{"compound": "formation of the AsBr⁺/O⁻ ion pair in electron collisions with free AsOBr molecules", "method": "r2SCAN-D4//ωB97X-D3(BJ)", "remark": "not checked against measurements", "thermodynamic threshold (T = 0 K) [eV]": 12.50}
{"compound": "formation of the IrClBr2⁺/Cl⁻ ion pair in electron collisions with free IrCl2Br2 molecules", "method": "CCSD(T)//ωB97X-D3(BJ)", "remark": "not checked against measurements; a ground state's spin is unsure", "thermodynamic threshold (T = 0 K) [eV]": 7.95}